First-principles data

[r2SCAN+rVV10] Y2BiS (R-3m): optical reflectivity R at 450 nm = 39 %, optical reflectivity R at 550 nm = 32 %, optical reflectivity R at 633 nm = 31 %, optical reflectivity R at 650 nm = 31 %
[r²SCAN] Rh7Mg4Ge6 (Im-3m, cubic): EFG tensor eigenvalue V_zz for Mg = 2.40 ×10²¹ V/m², Mg-site field-gradient asymmetry parameter = 0.00, Mg NQCC (absolute value) = 11.6 MHz, highest NQR transition frequency for Mg = 3.47 MHz, EFG tensor eigenvalue V_zz for Ge = -2.17 ×10²¹ V/m², Ge-site field-gradient asymmetry parameter = 0.00
[r²SCAN] Al9Ir4Sc11 (Cmmm, orthorhombic): Sc 3d orbital occupancy per atom = 1.9, occupied Sc 3d band centre relative to E_F = -1.98 eV, Ir 5d orbital occupancy per atom = 8.1, occupied Ir 5d band centre relative to E_F = -2.91 eV, Al 3p orbital occupancy per atom = 2.4, occupied Al 3p band centre relative to E_F = -2.51 eV
[HSE06] Mn2ZnF6 (Pnnm, orthorhombic): calculated minimum direct energy gap = 4.80 eV